crystal	case	theory	remark	result
W (110), bare	reaction [C8H20NSi]* + HfCl4 → Cl* + [C8H20NSi]HfCl3* at a full inhibitor layer of (tert-butyl)(dimethylamino)dimethylsilane (bound by SiMe2(tBu)(NMe2) → SiC8H20N* + ½ H2; 2.0 per nm²), 1.48 nm² cell	r²SCAN+rVV10	not checked against measurements; an unconfirmed saddle	transition-state energy (relative to the separated reactants) 0.52 eV; activation barrier (from the adsorbed state) 1.00 eV
amorphous Al2O3 with 7.2 OH/nm²	reaction [C5H7O2]* + Hf(NMe2)4 → NMe2* + [C5H7O2]Hf(NMe2)3* (Hf(NMe2)4 = tetrakis(dimethylamido)hafnium) at a full inhibitor layer of acetylacetone (enol) (bound by Hacac + OH* → C5H7O2* + H2O; 3.6 per nm²), 1.11 nm² cell	rev-vdW-DF2//r²SCAN+rVV10	not checked against measurements; from a constrained structure, not a true saddle; one patch of a glass that a learned potential made; the slab has a lower form; the top may be a constrained point on the way into the layer	transition-state energy (relative to the separated reactants) 1.73 eV